Calculated properties

Crystal  Case  Theory  Remark  Co 2p3/2 BE shift from the substrate signal [eV]  Co 2p3/2 CLS in the initial-state approximation, relative to the substrate peak [eV]  ΔBE_final(Co 2p3/2) vs. substrate peak [eV]
bare Co(0001) surface  surface Co atom (bonded to 9 Co; level with the surface's top heavy atom; one of 16 alike)  r2SCAN ΔSCF on r2SCAN+rVV10 geometries  about the mean of a spin-split line  -0.13  -0.15  0.02